We ran HSE06 on the (11-20) surface of ZnHfN2 [P3m1] (4.8 Å film) and found that its calculated E_g (direct) is 2.940 eV.
We ran HSE06 on substitutional Sb on the Ta site (Sb_{Ta}) in L12 Rh3Ta (1 of 8 replaced) and found that its ΔE_sub is 1.4 eV.
We ran HSE06 on a film, in (100) orientation, of Pt2CoZr (thickness ≈ 8 Å, indexed as {110} in the underlying tetragonal cell, Ir substituted for the outermost Co) and found that its calculated bandgap is 0.0 eV.
We ran WC on substitutional Br on the S site (Br_{S}) in LiKS [P6_3/mmc, hexagonal] (1 of 8 replaced) (remark: doubtful: it includes the strain energy of another functional's geometry) and found that its ΔE_sub is 1.2 eV.
When the (100) surface of SrMoNiP2 [I-4m2] (3.9 Å film) is calculated with TM (remark: doubtful: differences from other cells or methods may come from unequal k-meshes, smearings or other settings), the highest spin moment of any atom is 1.304 μ_B.
We ran r²SCAN+rVV10 on substitutional Hg on the Cu site (Hg_{Cu}) in CuYO3 [Pbcm, orthorhombic] (1 of 8 replaced) and found that its calculated electronic gap between occupied and empty levels is 0.573 eV.
When a (110) slab of AuCs5Br4 [I4/mmm, tetragonal] (14.4 Å thick layer) is calculated with PBEsol, the surface energy is 0.1 J/m2.
When Ca4SrBaP2Sb2 [I4mm, tetragonal] is calculated with AM05, the E_form is -1.1 eV per atom.
When a (110) slab of AlPdPtMg [F-43m, cubic] (13.1 Å thick layer) is calculated with PBEsol, the surface energy is 1.3 J/m2.
When substitutional In on the Si site (In_{Si}) in andalusite (Al2SiO5) (1 of 4 replaced) is calculated with PBEsol, the total magnetic moment per cell is 1 μ_B and the highest spin moment of any atom is 0.232 μ_B.
When RhLa2As2 [P6_3/mmc, hexagonal] is calculated with PET-MAD-S 1.6 (machine-learned potential) (remark: without LO-TO splitting), the ω_max(Γ) is 214 cm^-1.
We ran HSE06 on Al2ZnPdAg8 [P4mm, tetragonal] (intermediate pair configuration) and found that its density of states within about 0.4 eV of the Fermi energy is 0.243 states/eV per atom.
We ran PBEsol on substitutional Ti on the Sc site (Ti_{Sc}) in PdScMg2 [Cmcm, orthorhombic] (1 of 6 replaced) and found that its density of states within about 0.4 eV of the Fermi energy is 0.707 states/eV per atom.
When a (11-20) slab of Co2RhMo [P3m1, trigonal] (8.0 Å thick layer) is calculated with HSE06 (remark: doubtful: it includes the strain energy of another functional's geometry), the surface energy is 2.3 J/m2.
When a (100) slab of ZnCa2N2 [I4/mmm, tetragonal] (3.6 Å thick layer) is calculated with r²SCAN, the surface energy is 1.0 J/m2.
When Sn2HfS3Se3 [R3, rhombohedral] is calculated with PET-MAD-S 1.6+D3(BJ) (machine-learned potential), the elastic constant C44 is 10.26 GPa and the Hill-averaged Poisson ratio is 0.256.